{"compound": "acetic acid adsorbed on Si(100)-(2×1), with one OH and one H on each dimer, and every OH on the same side of the row", "system": "coverage 0.85 per nm², intact", "method": "r²SCAN+rVV10", "remark": "at best metastable, as a reacted form is lower in r2SCAN+rVV10", "net Bader charge on the adsorbate [e]": -0.03, "vacuum level shift on adsorption [eV]": -0.10}
{"compound": "CCCC adsorbed on Ru(0001)", "method": "rev-vdW-DF2", "net Bader charge on the adsorbate [e]": -1.23, "work function change on adsorption (one adsorbate per 1.02 nm²) [eV]": -0.02, "highest harmonic wavenumber of the adsorbate [cm-1]": 1611}